Simulation summary

Pt$_{4}$Si (space group C2/m) by r²SCAN => volume 16 Å3/atom
VPt$_{2}$Al$_{3}$ (space group P2$_{1}$/m) by r²SCAN => heat of formation -0.9 eV atom⁻¹
SrYMgZr$_{2}$N$_{5}$(01-12) slab (space group P3m1) by r²SCAN (remark: may be polar) => surface energy σ 1.3 J/m^2
La2MgGeO6 (space group P-1), (10-1) surface by r²SCAN (remark: may be polar) => surface energy σ 1.3 J/m^2